First-principles data

compound, symmetry, functional, bulk modulus B [GPa]
Ba2MnO6Ti, No. 225, r2SCAN+U, 176
ThPtSn, F-43m, r2SCAN+rVV10, 121
Ba3O2, No. 109, r2SCAN meta-GGA, 19
ClGaS, No. 29, r2SCAN+rVV10, 20
MoRhSi, No. 62, r2SCAN meta-GGA, 249
IrTa8, No. 139, r2SCAN+rVV10, 227
Ag3Pd4, No. 71, r2SCAN meta-GGA, 146
Cl3LiMn, No. 12, r2SCAN+U+rVV10, 29
Ga4LaRh, No. 63, r2SCAN+rVV10, 92
GaNiZn, No. 131, r2SCAN meta-GGA, 119
thallium dodecahydro-closo-dodecaborate, No. 202, r2SCAN+rVV10, 18
HfN4Y5, No. 12, r2SCAN meta-GGA, 116